Task: estimate the LAK on r²SCAN geometries result for an H atom (neighbours Zn at 1.79 Å (which has 5 O), Zn at 1.82 Å (3 O); nearest O at 2.31 and 2.51 Å) at interstitial H (charge 0; as H on metal; nearest metals Zn at 1.8 Å, Zn at 1.8 Å, Zn at 2.8 Å, Ga at 3.1 Å and Ga at 3.1 Å) in reduced-density amorphous InGaZnO₄ (ρ = 5.53 g cm⁻³) (remark: a learned potential made the glass; the structure isn't a minimum in HSE06; this form is never the stable one in HSE06).
Answer: isotropic ¹H hyperfine coupling 673 MHz, principal ¹H hyperfine value (smallest in size) 670 MHz, principal ¹H hyperfine value (middle in size) 673 MHz and principal ¹H hyperfine value (largest in size) 676 MHz